Simulation summary

According to DFT-r2SCAN, HfNbMo14 (space group Cmmm) has a Re εr at 633 nm wavelength of -1.5 and an imaginary part of the relative permittivity at 633 nm of 30.

According to DFT-r2SCAN, intermetallic MgZr2Sn (space group P4/mmm, #123) has a Re εr at 633 nm wavelength of 2.2 and an imaginary part of the relative permittivity at 633 nm of 15.